kyawthuite (BiSbO4) in C2/c, Cr on Sb's site, in the growth that favours it most
functional: r²SCAN with HSE06 band edges
formation energy (charge +2, Fermi level at VBM): -0.47 eV
formation energy (charge +1, Fermi level at VBM): 0.40 eV

SnLa4Sb in C2/c
functional: DFT-r2SCAN
energy above the ground-state hull: 108 meV atom⁻¹
cohesive energy per atom: 4.39 eV/atom
density of states at the Fermi energy: 0.64 per eV per atom
bare Sommerfeld coefficient: 9.00 mJ/(mol K²)
ρ_calc: 6.58 g/cc

AuPbAg2Br8 in P2/m
functional: r²SCAN+rVV10
magnitude of e²qQ/h at the Au site: 206 MHz
Au NQR frequency ν_NQR (highest line): 105 MHz

Mg4P6ON12 in I-43m, 300 K
functional: DFT-r2SCAN
cutoff frequency for 50% of the phonon heat transport in 100 nm grains: 133 1/cm
cutoff frequency for 90% of the phonon heat transport in 100 nm grains: 347 1/cm

mullite-type Al4Bi2O9, Fe_Al defect, Wyck. 4e, frac. coords [0, 0, 0.26]
functional: r²SCAN with HSE06 band edges
trap depth E_c − E_t (0/−1): 0.43 eV

Hg3YCs2F12 in R-3m
functional: DFT-r2SCAN
electric field gradient V_zz at Hg: -5.40 ×10²¹ V/m²
quadrupole asymmetry parameter for mercury: 0.79
magnitude of e²qQ/h at the Hg site: 50.5 MHz
Hg NQR frequency ν_NQR (highest line): 27.8 MHz

stannite SnCdCu2Te4, Vac_Sn^0 defect, Sn-rich conditions
functional: r²SCAN+rVV10
remark: ends as Cu on Sn's site, 4.4 Å from a vacancy of Cu
defect formation energy: 1.4 eV

Ti2Fe3Si in P63/mmc
functional: r²SCAN + SOC
MAE/V: -0.19 MJ/m³
anisotropy energy E_ani: -0.030 meV per magnetic atom

K2MgPaS4 in P2/m
functional: r²SCAN+rVV10
magnetization: 0.058 T

Ge2As2Te5 in P-3m1, p-type carriers
functional: r²SCAN + SOC
remark: The undoped crystal's own electrons and holes change the coefficient by 10 μV/K or more up to 10¹⁸ per cm³ at 300 K, up to 10¹⁹ at 600 K and up to 10²⁰ at 900 K, and the second set's often at heavier doping and lower temperature too. Those values, of which some even have their sign reversed, hang on the gap, and on giving electrons and holes the same relaxation time. r2SCAN usually makes a gap too narrow. HSE06 gives these bands a gap of 0.37 eV
maximum S²σ/τ at room temperature for abs(S) ≥ 100 μV/K: 34 ×10¹⁰ W/(m K² s)

SnPaK2S4 in P2/m
functional: r²SCAN+rVV10
formation energy: -1.5 eV/atom

TiGeTe6 in C2/m
functional: HSE06 + SOC
undoped thermopower S at 600 K with relaxation time inversely proportional to the DOS: -57 μV/K
undoped thermopower S at 900 K with relaxation time inversely proportional to the DOS: 25 μV/K